Simulation summary

Crystal & Space group & Functional & Result \\
\hline
cubic EuRu$_{4}$P$_{12}$ & Im$\bar{3}$, cubic & DFT (r2SCAN) & single-crystal elastic constant C11 298 GPa; single-crystal elastic constant C12 106 GPa; single-crystal elastic constant C44 112 GPa \\
NdMgGa & P-62m & DFT (r2SCAN) & single-crystal elastic constant C11 106 GPa; single-crystal elastic constant C12 29.2 GPa; single-crystal elastic constant C13 39.5 GPa; single-crystal elastic constant C33 104 GPa; single-crystal elastic constant C44 59.9 GPa \\
orthorhombic BaAg$_{3}$Al$_{5}$ & Cmcm, orthorhombic & DFT (r2SCAN) & single-crystal elastic constant C44 24.0 GPa; single-crystal elastic constant C55 40.7 GPa; single-crystal elastic constant C66 40.7 GPa \\
Zr5TaFe4 & P4/mmm & DFT (r2SCAN) & single-crystal elastic constant C11 228 GPa; single-crystal elastic constant C12 64.6 GPa; single-crystal elastic constant C13 80.0 GPa; single-crystal elastic constant C33 202 GPa; single-crystal elastic constant C44 37.6 GPa; single-crystal elastic constant C66 40.8 GPa \\